crystal  space group  method  result
C6H8N10S2Zn  P-1, triclinic  r²SCAN+rVV10  electron occupation of the 3d subshell per zinc atom 9.9; occupied Zn 3d band center relative to the valence band maximum -5.66 eV; electron occupation of the 2p subshell per carbon atom 2.6; occupied C 2p band center relative to the valence band maximum -5.62 eV; electron occupation of the 2p subshell per nitrogen atom 3.5; occupied N 2p band center relative to the valence band maximum -5.06 eV
CsBeCrS3  Cmcm, orthorhombic  r2SCAN  electron occupation of the 5p subshell per cesium atom 6.0; occupied Cs 5p band center relative to the valence band maximum -8.08 eV; electron occupation of the 3d subshell per chromium atom 4.6; occupied Cr 3d band center relative to the valence band maximum -1.75 eV; electron occupation of the 3p subshell per sulfur atom 4.8; occupied S 3p band center relative to the valence band maximum -2.28 eV
Ti4MnFe  P4/mmm  r2SCAN  electron occupation of the 3d subshell per titanium atom 2.9; EF-referenced center of mass of the occupied Ti 3d partial DOS -1.73 eV; electron occupation of the 3d subshell per manganese atom 6.0; EF-referenced center of mass of the occupied Mn 3d partial DOS -1.53 eV; electron occupation of the 3d subshell per iron atom 6.9; EF-referenced center of mass of the occupied Fe 3d partial DOS -2.10 eV
CaZrCl6  C2/m, monoclinic  r²SCAN+rVV10  electron occupation of the 4d subshell per zirconium atom 2.4; electron occupation of the 3p subshell per chlorine atom 5.5; occupied Cl 3p band center relative to the valence band maximum -1.41 eV
Sc3Mn2RhSi3  Amm2, orthorhombic  r2SCAN  electron occupation of the 3p subshell per silicon atom 3.4; EF-referenced center of mass of the occupied Si 3p partial DOS -3.06 eV
NiGa2GeO6  C2/c, monoclinic  r²SCAN+U  electron occupation of the 4s subshell per germanium atom 0.6; occupied Ge 4s band center relative to the valence band maximum -8.14 eV; electron occupation of the 4p subshell per germanium atom 0.9; occupied Ge 4p band center relative to the valence band maximum -5.15 eV; electron occupation of the 2p subshell per oxygen atom 5.0; occupied O 2p band center relative to the valence band maximum -3.19 eV
NaBa2AlP3  C2/m, monoclinic  r²SCAN+rVV10  electron occupation of the 5p subshell per barium atom 6.0; occupied Ba 5p band center relative to the valence band maximum -13.40 eV; electron occupation of the 3p subshell per aluminum atom 1.9; electron occupation of the 3p subshell per phosphorus atom 4.5; occupied P 3p band center relative to the valence band maximum -2.22 eV
PaIO6  R-3, rhombohedral  r2SCAN  electron occupation of the 2p subshell per oxygen atom 4.7; occupied O 2p band center relative to the valence band maximum -2.07 eV
Cs6Au3ICl2  C2/m  r²SCAN+rVV10  electron occupation of the 5p subshell per cesium atom 6.0; occupied Cs 5p band center relative to the valence band maximum -7.39 eV; electron occupation of the 5d subshell per gold atom 10; occupied Au 5d band center relative to the valence band maximum -1.11 eV; electron occupation of the 5p subshell per iodine atom 5.7; occupied I 5p band center relative to the valence band maximum -1.01 eV
yttrium trihydride (YH3)  P63cm, hexagonal  r2SCAN  electron occupation of the 4d subshell per yttrium atom 1.9; occupied Y 4d band center relative to the valence band maximum -3.71 eV; electron occupation of the 1s subshell per hydrogen atom 1.2; occupied H 1s band center relative to the valence band maximum -4.00 eV
ZrZnGe  P4/nmm, tetragonal  r2SCAN  electron occupation of the 4p subshell per germanium atom 3.4; EF-referenced center of mass of the occupied Ge 4p partial DOS -3.85 eV
La5Pb3  P63/mcm, hexagonal  r2SCAN  electron occupation of the 6p subshell per lead atom 3.0; EF-referenced center of mass of the occupied Pb 6p partial DOS -1.49 eV
Y2RuIrGa  Imm2, orthorhombic  r2SCAN  electron occupation of the 4s subshell per gallium atom 1.2; EF-referenced center of mass of the occupied Ga 4s partial DOS -7.07 eV; electron occupation of the 4p subshell per gallium atom 2.2; EF-referenced center of mass of the occupied Ga 4p partial DOS -3.13 eV
Y6Mg9Co2  Pnnm, orthorhombic  r2SCAN  electron occupation of the 4d subshell per yttrium atom 2.3; EF-referenced center of mass of the occupied Y 4d partial DOS -1.36 eV; electron occupation of the 3d subshell per cobalt atom 7.9; EF-referenced center of mass of the occupied Co 3d partial DOS -2.17 eV
Li2TcBr6  R-3  r²SCAN+rVV10  electron occupation of the 4d subshell per technetium atom 5.3; occupied Tc 4d band center relative to the valence band maximum -2.66 eV; electron occupation of the 4p subshell per bromine atom 5.4; occupied Br 4p band center relative to the valence band maximum -1.78 eV
AgBi2SbS6  R3, rhombohedral  r²SCAN+rVV10  electron occupation of the 4d subshell per silver atom 9.8; occupied Ag 4d band center relative to the valence band maximum -3.20 eV; electron occupation of the 6s subshell per bismuth atom 2.0; occupied Bi 6s band center relative to the valence band maximum -10.11 eV; electron occupation of the 6p subshell per bismuth atom 2.1; electron occupation of the 5s subshell per antimony atom 1.4